Calculations on AgNbO$_3$/AgTa$_x$Nb$_{1-x}$O$_3$ (x = 0.75) on a (001) PbGeO$_3$ substrate with a dielectric-dependent hybrid with spin–orbit coupling yield a hole barrier from the first layer into the second of 0.162 eV, a calculated first layer's gap of 1.984 eV and a calculated second layer's gap of 2.668 eV.